Calculated properties

At the r²SCAN level, a Zn atom (bonded to 4 O; 3.66 Å from the defect) at an O vacancy (charge +2; the missing O was bonded to 1 In and 2 Ga; nearest metals Ga at 2.4 Å, Zn at 2.7 Å, Ga at 2.7 Å, In at 2.8 Å and Zn at 2.8 Å) in amorphous InGaZnO4 (cooled at 3 K/ps) (remark: not checked against measurements; a learned potential made the glass; without the cell's charged background, about 0.2 eV higher per unit of positive charge; with the core hole its sign may differ) shows an initial-state Zn 1s binding-energy shift (relative to its element's mean in the defect-free film) of 0.28 eV and an initial-state Zn 1s binding-energy shift (relative to the same atom without the defect) of 0.23 eV.